Calculated properties

2H-AlN, (H_i–Mg_Al) defect complex, charge -1, spin 1/2, about Cs symmetry, nucleus: N with 4 Al at 1.87 to 1.92 Å and 1 H at 2.14 Å, 2.14 Å from the atom with the most spin
functional: DFT-HSE06
remark: this charge is never the stable one
p-projected spin magnetization within the atom's PAW sphere: 0.035 electrons